Formula  Space group  System  Functional  Remark  Surface energy [J/m2]
Pd₄Ag(010) surface  Immm  7.8 Å film  EAM (force field)  -  1.5
NbWMo(110) surface  I4mm  11.2 Å film  HSE  doubtful: it includes the strain energy of another functional's geometry  3.2